Calculated properties

formula & space group & functional & remark & formation enthalpy [eV per atom] \\
\hline
C₂₀H₁₃Br₂P & P1̄, #2 & r2SCAN+D3(BJ) & doubtful: the cell isn't fully relaxed & -0.01 \\
CrPS2 & C2/m & HSE & - & -0.24 \\
MgCd₂Sn₂Te₅ & R3̄m, #166 & revTPSS & doubtful: it includes the strain energy of another functional's geometry & -0.41 \\
Ca₃MoO₆ & C2/m, #12 & r²SCAN & - & -2.93 \\